With r2SCAN meta-GGA, we obtain for Al₁₁Re₄ (space group P-1) a formation energy of -0.37 eV/atom.
Calculations on Tb3FeB7 (space group Cmcm) with r2SCAN meta-GGA yield a formation energy of -0.59 eV/atom.
Calculations on V2Mn2Ga (space group Pm) with r2SCAN meta-GGA yield a formation energy of -0.26 eV/atom.
Calculations on ZnCdO₂ (space group Cm) with r2SCAN meta-GGA yield a formation energy of -1.35 eV/atom.
Calculations on Al₄Cu₃Ru (space group P4/mmm) with r2SCAN meta-GGA yield a formation energy of -0.38 eV/atom.
Calculations on Mn2AtCl3 (space group P-3m1) with r²SCAN+U+rVV10 yield a formation energy of -1.35 eV/atom.
With r2SCAN meta-GGA, we obtain for EuBa₂B₆O₁₂ (space group R-3) a formation energy of -2.89 eV/atom.
With r2SCAN meta-GGA, we obtain for Ga₅ZnZr₆ (space group Immm) a formation energy of -0.53 eV/atom.
With r²SCAN+rVV10, we obtain for La5Bi4S (space group Immm) a formation energy of -1.49 eV/atom.
With r2SCAN meta-GGA, we obtain for Cu₂NiLa (space group P-1) a formation energy of -0.19 eV/atom.
Calculations on RbLaCdO3 (space group P21/m) with r2SCAN meta-GGA yield a formation energy of -2.22 eV/atom.
Calculations on CuRbCsF₄ (space group Cmcm) with r2SCAN meta-GGA yield a formation energy of -2.52 eV/atom.
With r2SCAN meta-GGA, we obtain for Sc₃AgRb₂F₁₂ (space group R-3m) a formation energy of -3.64 eV/atom.
Calculations on Mn₂CuCaBa₂F₁₄ (space group C2/c) with r²SCAN+U yield a formation energy of -3.34 eV/atom.
With r2SCAN meta-GGA, we obtain for La3Mg3In8 (space group Immm) a formation energy of -0.51 eV/atom.
Calculations on Pt₆Ni₅Nb (space group Cmmm) with r2SCAN meta-GGA yield a formation energy of -0.30 eV/atom.
Calculations on Zn₄Cu₈Ba (space group I4/mmm) with r2SCAN meta-GGA yield a formation energy of 0.00 eV/atom.
With r2SCAN meta-GGA, we obtain for PuBe₂Ba₂O₆ (space group R-3m) a formation energy of -3.08 eV/atom.
With r2SCAN meta-GGA, we obtain for MgLiNaO₂ (space group P3m1) a formation energy of -2.15 eV/atom.
Calculations on Y₃Ca₄S₈ (space group C2/m) with r2SCAN meta-GGA yield a formation energy of -2.38 eV/atom.
Calculations on palladium ditelluride (space group Pnnm) with r²SCAN+rVV10 yield a formation energy of -0.29 eV/atom. As measured, PdTe2 (P-3m1) has a formation enthalpy of -75.75 kJ/mol (298.15 K, solution calorimetry).
With r2SCAN meta-GGA, we obtain for PtRhTa₂ (space group Cmmm) a formation energy of -0.61 eV/atom.
With r2SCAN meta-GGA, we obtain for ZnBaSi (space group P6₃/mmc) a formation energy of -0.47 eV/atom.
With r2SCAN meta-GGA, we obtain for Ga₂MnTi (space group P4/mmm) a formation energy of -0.40 eV/atom.
Calculations on SnZnNi₂ (space group Fm-3m) with r2SCAN meta-GGA yield a formation energy of -0.16 eV/atom.
Calculations on Pa₂Ag₂BaO₇ (space group Immm) with r2SCAN meta-GGA yield a formation energy of -2.81 eV/atom.
With r2SCAN meta-GGA, we obtain for ZnCu₂Mg₆ (space group Immm) a formation energy of -0.07 eV/atom.
With r2SCAN meta-GGA, we obtain for Pd6AgAs (space group C2/m) a formation energy of -0.17 eV/atom.
With r2SCAN meta-GGA, we obtain for Nb12InAl3 (space group Pmmm) a formation energy of -0.18 eV/atom.
Calculations on InZn₃Pt₄Ba₂ (space group P-4m2) with r2SCAN meta-GGA yield a formation energy of -0.71 eV/atom.
With r2SCAN meta-GGA, we obtain for Sn₄Ag₂Ba₃ (space group C2/m) a formation energy of -0.62 eV/atom.
With r²SCAN+U+rVV10, we obtain for MoHg₃F₆ (space group C2/m) a formation energy of -1.89 eV/atom.